DFT results

compound	symmetry	case	functional	result
TaNi$_{6}$Al	P4/mmm, no. 123	-	r2SCAN meta-GGA	a-axis length 3.597 Å; cell length c 7.092 Å; ρ$_{calc}$ 10.13 g cm⁻³; average nearest-neighbor distance 2.513 Å; average distance d$_{avg}$ from Ni to the 12 nearest atoms 2.532 Å
Pt$_{7}$Al	Fm-3m, no. 225	neutral Pt vacancy (VPt) (next to 12 Pt), calculated in a cell of 32 atoms	DFT (PBEsol)	mean density of states in a window of roughly ±0.4 eV centred on E$_{F}$ 1.039 states/eV per atom